First-principles data

| crystal | space group | method | remark | formation energy per atom [eV per atom] | measured |
|---|---|---|---|---|---|
| InPdTa | Cmcm, orthorhombic | r2SCAN+D3(BJ)-ATM | - | -0.2 | - |
| NaGeSb | P3m1, trigonal | PET-MAD-S 1.6+D3(BJ) (machine-learned potential) | - | -0.2 | - |
| Ta3B2S | P63/mmc, hexagonal | MACE-MPA-0 (machine-learned potential) | - | -0.8 | - |
| zirconium monosilicide | F-43m, cubic | PET-OMAD-S (machine-learned potential) | - | 0.5 | ZrSi (B27 orthorhombic, Pnma): formation enthalpy -35 kcal/mol |
| Cu2MoZr3 | P4/mmm, tetragonal | PET-OMat-S (machine-learned potential) | - | -0.1 | - |
| ZnCd3S2Te2 | R3m, rhombohedral | r2SCAN+rVV10 | - | -0.7 | - |
| Ni3Cd2Si | R-3m, rhombohedral | LDA | doubtful: it includes the strain energy of another functional's geometry | -0.3 | - |
| CsH2I | Pmmn, orthorhombic | SevenNet-0+D3(BJ) (machine-learned potential) | doubtful: it relaxed to a cell whose proportions differ from the given one's by over 8% | -0.9 | - |
| Al3CuPd2 | P-3m1, trigonal | GGA-PBEsol | - | -0.7 | - |
| WSnCu6Se8 | F-43m, cubic | HSE | - | -0.4 | - |
| InScF6 | Fm-3m, cubic | HSE | - | -3.4 | - |
| Mo2PtNi | Pmm2 | rSCAN | doubtful: it includes the strain energy of another functional's geometry | -0.2 | - |
| Zn7W | Fm-3m, cubic | PET-OMat-S (machine-learned potential) | - | 0.1 | - |
| InAu9Sb2 | P-3m1, trigonal | HSE | - | 0.0 | - |
| Hg2Cd2SeTe3 | Amm2 | MS2 | doubtful: it includes the strain energy of another functional's geometry | -0.3 | - |
| Ca2SrBaO2Se2 | P3m1, trigonal | MACE-MPA-0 (machine-learned potential) | - | -2.3 | - |